DFT results

HfZrO<sub>4</sub> (Cmmm), O vacancy migration, ion charge: -2, path: the easiest by r2SCAN on a learned potential's paths -> E<sub>mig</sub> 1.14 eV
cuprite Cu<sub>2</sub>O, H hopping between interstitial positions, q = +1 by DFT (r2SCAN) (remark: this method missed its lab check) -> migration energy E<sub>m</sub> for 3D transport 0.25 eV
β-Ga<sub>2</sub>O<sub>3</sub>, Co hopping between interstitial positions, q = +3 by hybrid DFT (HSE06) (remark: r2SCAN's barrier changed by -0.31 eV from the smaller supercell to the larger, so it may not be converged in the cell's size; At the highest saddle the closed shell isn't the lowest electronic state; If the spin changes on the way, to 4 unpaired electrons, the barrier in r2SCAN in the smaller cell could be as low as 1.05 eV; In r2SCAN, in the smaller cell, this record's own spin lies at only 0.96 eV at the highest saddle of the path with 4 unpaired electrons; If the spin changes on the way, to 2 unpaired electrons, the barrier in r2SCAN could be as low as 0.83 eV; If the spin changes on the way, to 2 unpaired electrons, the barrier in HSE06 could be as low as 0.78 eV; In r2SCAN, in the smaller cell, this record's own spin lies at only 0.80 eV at the highest saddle of the path with 2 unpaired electrons; r2SCAN's value in the smaller cell, where this and the later corrections are taken, differs from the larger cell's by 0.31 eV; this method missed its lab check) -> [0 1 0] migration barrier 1.86 eV
ZnSe, Al hopping between interstitial positions, q = +1 by DFT (r2SCAN) (remark: this method missed its lab check) -> migration energy E<sub>m</sub> for 3D transport 1.01 eV
4H-SiC, Fe hopping between interstitial positions, q = +2 by DFT (r2SCAN) (remark: At the highest saddle the closed shell isn't the lowest electronic state; If the spin changes on the way, to 4 unpaired electrons, the barrier in r2SCAN could be as low as 2.48 eV; If the spin changes on the way, to 4 unpaired electrons, the barrier in HSE06 could be as low as 2.27 eV; If the spin changes on the way, to 2 unpaired electrons, the barrier in r2SCAN in the smaller cell could be as low as 2.63 eV; this method missed its lab check) -> migration energy barrier E<sub>m</sub> within the (0 0 1) plane 3.13 eV
garnet Y<sub>3</sub>Al<sub>5</sub>O<sub>12</sub>, migration of the N<sub>O</sub>–V<sub>O</sub> pair, q = -1 by DFT (r2SCAN) (remark: At the highest saddle the closed shell isn't the lowest electronic state; this method missed its lab check) -> [1 -1 -1] migration barrier 3.42 eV
α-quartz SiO<sub>2</sub>, migration of the N<sub>O</sub>–V<sub>O</sub> pair, q = -1 by hybrid DFT (HSE06) (remark: At the highest saddle the closed shell isn't the lowest electronic state; this method missed its lab check) -> [0 0 1] migration barrier 5.11 eV
Si, F hopping between interstitial positions, q = +1 by DFT (r2SCAN) (remark: At the lowest form or the saddle a carrier is only weakly bound, and spreads over much of the supercell; not checked against measurements) -> migration energy E<sub>m</sub> for 3D transport 1.70 eV
hexagonal BN (P6<sub>3</sub>/mmc), Cr hopping between interstitial positions, q = 0 by hybrid DFT (HSE06) (remark: At the highest saddle the closed shell isn't the lowest electronic state; If the spin changes on the way, to 4 unpaired electrons, the barrier in r2SCAN could be as low as 0.35 eV; If the spin changes on the way, to 4 unpaired electrons, the barrier in HSE06 could be as low as 0.19 eV; If the spin changes on the way, to 2 unpaired electrons, the barrier in r2SCAN in the smaller cell could be as low as 1.31 eV) -> 2D migration barrier in the (0 0 1) plane 2.22 eV
ordered crystalline InGaZnO<sub>4</sub>, Si hopping between interstitial positions, q = +4 by hybrid DFT (HSE06) (remark: In r2SCAN a form with the displaced host atom further from the guest, or the host further rearranged, lies up to 0.4 eV below the lowest compact form; this method missed its lab check) -> [0 1 0] migration barrier 1.94 eV
monoclinic HfO<sub>2</sub>, Li hopping between interstitial positions, q = +1 by hybrid DFT (HSE06) (remark: this method missed its lab check) -> migration energy barrier E<sub>m</sub> within the (1 0 0) plane 1.21 eV
zircon-type HfSiO<sub>4</sub>, migration of the N<sub>O</sub>–V<sub>O</sub> pair, q = +1 by CCSD(T) embedded in RPA+ (remark: In r2SCAN a form with the empty site further from the guest, or the host further rearranged, lies up to 0.4 eV below the lowest compact form; this method missed its lab check) -> [1 0 0] migration barrier 2.25 eV
Ge, Zn hopping between interstitial positions, q = 0 by hybrid DFT (HSE06) (remark: At the lowest form or the saddle a carrier is only weakly bound, and spreads over much of the supercell) -> migration barrier for 3D percolation 0.84 eV
diamond-cubic C (Fd-3m), Mn hopping between interstitial positions, q = 0, unpaired electrons: 1 by DFT (r2SCAN) (remark: If the spin changes on the way, to 3 unpaired electrons, the barrier in r2SCAN could be as low as 1.38 eV; If the spin changes on the way, to 3 unpaired electrons, the barrier in HSE06 could be as low as 0.82 eV) -> migration barrier for 3D percolation 1.73 eV
fluorite-type CaF<sub>2</sub> (Fm-3m), Br hopping between interstitial positions, q = -1 by DFT (r2SCAN) -> 2D migration barrier in the (1 1 1) plane 0.28 eV, upper bound on the 3D migration barrier 0.45 eV
ZnO, migration of the Mg<sub>Zn</sub>–V<sub>Zn</sub> pair, q = -2 by DFT (r2SCAN) -> 2D migration barrier in the (0 0 1) plane 1.00 eV, highest saddle-point energy for solute jumps 0.91 eV, upper bound on the 3D migration barrier 1.27 eV